Calculations on CsCrTe<sub>2</sub> (R3m) with MACE-MPA-0 (machine-learned potential) yield a lowest Γ-point phonon frequency excluding acoustic modes (imaginary reported as negative) of 53.31 cm^-1.
Calculations on WVSiGe<sub>3</sub> (C2) with PET-OMat-S (machine-learned potential) yield a lowest Γ-point phonon frequency excluding acoustic modes (imaginary reported as negative) of 107.0 cm^-1.
Calculations on Y<sub>3</sub>Pt<sub>2</sub>Ni<sub>3</sub> (P-62m) with SevenNet-0 (machine-learned potential) yield a lowest Γ-point phonon frequency excluding acoustic modes (imaginary reported as negative) of 56.54 cm^-1.
With PET-MAD-S 1.6 (machine-learned potential), we obtain for Rh4Zn3Sn (I4/mmm) a lowest Γ-point phonon frequency excluding acoustic modes (imaginary reported as negative) of 110.6 cm^-1.